Compound; Space group; Functional; Result
orthorhombic CaNi10Y; Pmmm, orthorhombic; DFT-r2SCAN; calculated energy band gap 0.00 eV
TlNpSnBr6; P-31c; r2SCAN+U; "avg. Bader charge (Tl) 0.74 e; avg. Bader charge (Np) 1.99 e; avg. Bader charge (Sn) 1.21 e; avg. Bader charge (Br) -0.66 e"
hexagonal At2Sn; P6_3mc, hexagonal; r2SCAN shifted to the HSE06 gap + SOC; "calculated optical absorption onset relative to E_g 0.17 eV; energy at which direct absorption first reaches 10 per micrometre 1.88 eV; optical absorption coefficient for vertical transitions at a wavelength of 589 nm 19 per μm; theoretical maximum power conversion efficiency of a 0.5 μm thick solar cell from direct absorption 25.8 %"
monoclinic manganese perrhenate; C2/m, monoclinic; r2SCAN+U+rVV10; "dE_g/dP -155 meV/GPa; calculated band-gap deformation potential dE_g/d ln V 2.50 eV; calculated derivative of the smallest direct gap with respect to ln V 2.50 eV; logarithmic derivative of the magnetic moment with respect to volume 0.00; hydrostatic bulk modulus 16.1 GPa"
triclinic Au4Bi3Ge2; P-1, triclinic; DFT-r2SCAN; enthalpy of formation 0.07 eV per atom
cubic Mn4MoZn; F-43m, cubic; DFT-r2SCAN; average spin moment m_s per Mn site including the moments it induces 1.81 Bohr magnetons
La2Al7; P-3m1; DFT-r2SCAN; atomic volume 21.2 A^3/atom
orthorhombic Ag2Fr2Te4Zr; C222, orthorhombic; r2SCAN+rVV10; enthalpy of formation -0.91 eV per atom